Simulation summary

## BaNiF6 (barium hexafluoronickelate(IV)) (space group R-3m), (11-20) face, 3.7 Å thin film
HSE06 hybrid DFT results
electron affinity: 5.98 eV

## SrOs2O6(11-20) surface (space group P-31m), 10.6 Å thin film
r2SCAN meta-GGA results
remark: doubtful: the cells may differ in a second way, such as a distortion that only some of them made, so their differences needn't come from the stated change
electron affinity: 4.57 eV

## HfSe2 (hafnium diselenide) (space group R-3m), 2D sheet, 2 ML
HSE06+D3 results
electron affinity: 4.89 eV

## KHoS2 (space group R-3m), (11-20) surface, 8.0 Å film
DFT (PBEsol) results
remark: not the ground state
electron affinity: 4.05 eV